Computed values

crystal & space group & case & theory & remark & result \\
\hline
In$_{2}$F$_{3}$ & P-1 & chlorine substitutional on fluorine (site 3 of 3), 1 in 18 & HSE06 & doubtful: it relaxed to a cell whose proportions differ from the given one's by over 8% & calculated largest spacing between adjacent energy levels near the Fermi level 1.761 eV; calculated energy gap between occupied and unoccupied states 1.761 eV \\
MgP2 & Cmce & Te substituting for P (4-fold site), 1 in 24 & r2SCAN+SOC & doubtful: it includes the strain energy of another functional's geometry & substitution energy E$_{sub}$ 1.59 eV \\
L21 MnCo$_{2}$Ge & - & cadmium substitutional on manganese, 1 in 8 & r2SCAN & - & substitution energy E$_{sub}$ 2.86 eV \\
Ta2VSi2 & P4/mbm & (100) surface, 12.9 Å film & PBEsol & - & surface energy per unit area 2.84 J/m² \\
Mn$_{3}$TeO$_{8}$ & C2/m & - & PBEsol+DMFT & not the ground state & maximum dynamically screened moment of a d shell in the paramagnetic state 3.852 Bohr magnetons; instantaneous d-shell moment (maximum over sites) 3.942 Bohr magnetons \\
Y$_{3}$Ga$_{2}$SnGe & Cm & - & r2SCAN & - & polycrystalline transverse sound velocity 2.723 km/s; Debye temperature from elastic wave velocities 314.6 K \\
Sr$_{8}$RhAu$_{2}$ & C2/m & (110) facet, 7.6 Å film & r2SCAN & - & vacuum work function 2.60 eV \\
Cs2NiCl5 & I4mm & - & PBEsol & - & Debye temperature from elastic wave velocities 140.7 K \\
CaRu2As2 & I4/mmm & - & LDA (VWN) & - & near-Fermi-level density of states (DOS, window half-width ≈ 0.2 eV) 0.304 states/eV per atom \\
Zr$_{3}$Pt$_{2}$PdZn$_{3}$ & P-62m & (10-10) facet, 6.2 Å film & HSE06 & - & near-Fermi-level density of states (DOS, window half-width ≈ 0.2 eV) 0.597 states/eV per atom \\
HfScNi$_{2}$Al$_{10}$ & I4/mmm & - & r2SCAN & - & volume per atom 15.9 Å3/atom \\
Be2SbN3 & Cmc21 & - & r2SCANh & - & volume per atom 9.6 Å3/atom \\
Ag$_{4}$Hg$_{3}$Sn$_{2}$Se$_{9}$ & P1 & - & CAM-B3LYP+SOC & doubtful & calculated largest spacing between adjacent energy levels near the Fermi level 2.953 eV; calculated energy gap between occupied and unoccupied states 2.953 eV \\
Mn$_{2}$Bi$_{3}$ & - & film, in (0001) orientation,, about 9 Å thick, with Cr for the outermost Mn & PBEsol & - & vacuum work function 3.68 eV \\
Na$_{2}$MoCl$_{4}$F$_{2}$ & C2/m & - & r2SCAN & doubtful: the cell and its end members may not have kept one structure & ΔE$_{mix}$ vs. P-31m Na$_{2}$MoF$_{6}$ and P-31m Na$_{2}$MoCl$_{6}$ 0.835 meV atom⁻¹ \\
Li8O2Br3Cl & Amm2 & - & vdW-DF3-opt2 & - & ΔE$_{mix}$ vs. I4/mmm Li$_{4}$OBr$_{2}$ and I4/mmm Li$_{4}$OCl$_{2}$ 3.564 meV atom⁻¹ \\
CoAuIn3 & P3m1 & Sn substituting for In (9-fold site), 1 in 18 & r2SCAN & - & near-Fermi-level density of states (DOS, window half-width ≈ 0.4 eV) 0.354 states/eV per atom \\
TaIr$_{3}$ & R-3m & (0001) facet, 4.5 Å film & r2SCAN & - & near-Fermi-level density of states (DOS, window half-width ≈ 0.2 eV) 1.190 states/eV per atom \\
ordered Ga$_{0.75}$Al$_{0.25}$Se & P6$_{3}$mc & neutral aluminum vacancy, 48-atom cell, from the pure elements & optB88-vdW & doubtful: it includes the strain energy of another functional's geometry & formation energy 3.19 eV \\
La2Zn4SnGe3 & P-4m2 & neutral Sn-on-Ge antisite (4-fold site), 30-atom cell, from the pure elements & r2SCAN & - & formation energy 0.19 eV \\
Nb2Ti3C5 & C2/m & (100) surface, 13.3 Å film & HSE06 & - & near-Fermi-level density of states (DOS, window half-width ≈ 0.2 eV) 0.215 states/eV per atom \\
ordered Hf$_{0.5}$Ti$_{1.5}$BiP & P3m1 & (11-20) facet, 5.5 Å film & r2SCAN & - & surface energy per unit area 1.41 J/m² \\
Pt$_{3}$Al & Pm-3m & - & HSE06 & - & volume per atom 14.6 Å3/atom \\
Ta$_{2}$CrSe$_{6}$ & C2/m & ultrathin sheet, 1 layer & HSE06 & - & near-Fermi-level density of states (DOS, window half-width ≈ 0.2 eV) 0.229 states/eV per atom; spin polarization near the Fermi level -46.74 %; maximum local spin moment 3.028 Bohr magnetons \\
TaW$_{3}$S$_{2}$Se$_{6}$ & Pm & neutral selenium-on-tungsten antisite defect (site 2 of 3), 24-atom cell, from the pure elements & rev-vdW-DF2 & - & formation energy 3.61 eV \\
Ba$_{2}$Bi$_{2}$S$_{5}$ & C2/m & - & PBEsol & - & average electron effective mass 0.34 m_0 \\
Sr$_{6}$NiPt & P312 & - & r2SCAN & - & density 3.867 g/cm^3; nearest-neighbor distance averaged over all atoms 2.991 Å; unit-cell parameter a 7.388 Å; c-axis lattice parameter 7.081 Å; mean Pt–neighbor distance (6 nearest neighbors) 3.009 Å; mean Ni–neighbor distance (6 nearest neighbors) 2.989 Å \\
ZrSnS$_{4}$ & Pmc2$_{1}$ & - & HLE17 & - & average electron effective mass 0.59 m_0 \\
Y$_{3}$RhGa$_{3}$Sn$_{2}$ & P-62m & (10-10) facet, 18.6 Å film & r2SCAN & - & near-Fermi-level density of states (DOS, window half-width ≈ 0.2 eV) 0.349 states/eV per atom \\
FrAsH & C2/m & - & r2SCAN & - & shortest nearest-neighbor distance 1.540 Å \\
Ti$_{3}$NiS$_{6}$ & P-31c & hafnium substitutional on titanium (site 2 of 2), 1 in 12 & r2SCAN & - & substitution energy E$_{sub}$ -0.38 eV \\
Mg$_{2}$Sc$_{2}$Cu & I4/mmm & (110) facet, 9.2 Å film & SCAN+rVV10 & doubtful: it includes the strain energy of another functional's geometry & surface energy per unit area 1.23 J/m² \\